Compound, Symmetry, System, Method, Result
In2Sr3As4, "Pnnm, no. 58", -, r2SCAN+rVV10, ΔE_f -1.07 eV per atom
cesium thallium trichloride, "Fm-3m, no. 225", -, rev-vdW-DF2, magnetic moment per atom 0.00 Bohr magnetons per atom
Ni4GaAs, Pmn21, no spin, DFT (r2SCAN), mass density 9.02 g/cm³; E_coh per atom 4.31 eV per atom; density of states at the Fermi level 0.563 per eV per atom
HgKF3, "Pnma, no. 62", -, DFT (r2SCAN), shear modulus 12 GPa; Young's modulus 34 GPa
Sr2Li2Te3, "R-3m, no. 166", -, DFT-PBE, mass density 4.29 g/cm³; formation energy ΔE_cp relative to the most competing phases 2 meV/atom; E_coh per atom 3.40 eV per atom
AlSc4As, "I422, no. 97", -, DFT (r2SCAN), largest site-resolved magnetic moment 0.22 μ_B; J_s 0.00 T; magnitude of the spin polarization at the Fermi level 0.0 %; energy gain of the FM state over the most stable alternative spin configuration -7 meV per magnetic atom
SnAg2Cs2Te4, "P42/mcm, no. 132", -, DFT-PBE, ΔE_f -0.50 eV per atom
BeNaP, "Pnma, no. 62", -, r2SCAN+rVV10, mass density 2.39 g/cm³; formation energy ΔE_cp relative to the most competing phases 122 meV/atom; E_coh per atom 3.32 eV per atom